Relaxed structures from a DFT study of the gas-phase silylation Rh(acac)(cod) + SiHCl3 → Rh(SiCl3)(cod) + Hacac; Hacac: acetylacetone (enol), acac: acetylacetonate, cod: 1,5-cyclooctadiene

They can include metastable forms and fragments. Learned potentials proposed many of the starting structures.

A free molecule (8 C, 3 Cl, 12 H, 1 Rh and 1 Si atoms, singlet), relaxed in ωB97X-D3(BJ):
25
pbc="F F F"
Rh -1.198 -0.168 -0.425
C 0.674 0.577 -1.494
H 0.241 1.064 -2.375
C 0.686 -0.798 -1.473
H 0.292 -1.32 -2.353
C 1.398 -1.668 -0.46
H 0.958 -2.674 -0.528
H 2.462 -1.78 -0.738
C 1.279 -1.168 0.994
H 1.434 -2.023 1.67
H 2.083 -0.455 1.229
C -0.075 -0.536 1.304
H -0.701 -1.107 1.997
C -0.354 0.844 1.192
H -1.153 1.242 1.826
C 0.601 1.903 0.682
H 1.266 2.243 1.498
H -0.007 2.778 0.401
C 1.441 1.466 -0.535
H 1.775 2.364 -1.078
H 2.356 0.952 -0.211
Cl -4.717 1.173 0.301
Si -3.363 -0.349 0.06
Cl -4.391 -2.035 0.614
Cl -2.987 -0.524 -2.096

The products' complex (13 C, 3 Cl, 20 H, 2 O, 1 Rh and 1 Si atoms, singlet), relaxed in ωB97X-D3(BJ):
40
pbc="F F F"
Rh 0.333 0.69 -0.385
C 0.587 -2.672 -0.685
H 0.76 -3.72 -0.404
H 1.363 -2.016 -0.265
H 0.65 -2.59 -1.782
C -0.772 -2.2 -0.272
O -0.955 -0.977 -0.022
C -1.865 -3.12 -0.207
H -1.683 -4.177 -0.398
C -3.155 -2.693 0.014
C -4.339 -3.604 0.02
H -5.031 -3.3 -0.781
H -4.876 -3.502 0.976
H -4.045 -4.65 -0.129
O -3.46 -1.426 0.23
C 0.096 1.25 1.778
H -0.789 0.674 2.071
C 1.284 0.563 1.665
H 1.256 -0.515 1.861
C 2.66 1.198 1.597
H 2.653 2.149 2.148
H 3.376 0.55 2.125
C 3.146 1.41 0.151
H 3.962 2.157 0.128
H 3.583 0.471 -0.224
C 2.049 1.803 -0.817
H 2.35 1.695 -1.866
C 0.977 2.68 -0.547
H 0.493 3.13 -1.419
C 0.811 3.471 0.747
H 0.355 4.444 0.51
H 1.8 3.703 1.17
C -0.071 2.753 1.783
H 0.114 3.155 2.796
H -1.129 2.964 1.559
Cl -0.088 2.104 -3.86
Si 0.088 0.417 -2.657
H -2.614 -0.909 0.169
Cl -1.555 -0.753 -3.223
Cl 1.683 -0.605 -3.555

An intermediate (13 C, 3 Cl, 20 H, 2 O, 1 Rh and 1 Si atoms, singlet), relaxed in ωB97X-D3(BJ):
40
pbc="F F F"
Rh -0.464 0.33 -0.078
C 0.917 -0.005 -4.121
H 0.959 -0.812 -4.864
H 1.905 0.472 -4.033
H 0.21 0.771 -4.453
C 0.481 -0.49 -2.762
O 0.506 0.421 -1.862
C 0.133 -1.828 -2.574
H 0.181 -2.481 -3.445
C -0.126 -2.436 -1.321
C -0.253 -3.943 -1.26
H -1.23 -4.2 -0.823
H -0.156 -4.418 -2.245
H 0.522 -4.339 -0.586
O -0.242 -1.842 -0.215
C 1.514 0.075 1.19
H 2.079 -0.539 0.482
C 1.384 1.407 0.916
H 1.876 1.792 0.019
C 0.807 2.444 1.856
H 1.572 2.723 2.603
H 0.615 3.352 1.268
C -0.491 2.025 2.567
H -0.27 1.536 3.528
H -1.061 2.933 2.813
C -1.401 1.103 1.764
H -2.362 1.526 1.475
C -1.331 -0.284 1.801
H -2.23 -0.836 1.51
C -0.311 -1.101 2.564
H -0.331 -2.116 2.146
H -0.645 -1.183 3.614
C 1.132 -0.563 2.512
H 1.821 -1.398 2.709
H 1.302 0.165 3.319
Cl 0.442 3.577 -1.496
Si -1.124 2.322 -0.989
H -1.839 0.174 -0.76
Cl -2.398 3.604 0.026
Cl -2.095 2.062 -2.796
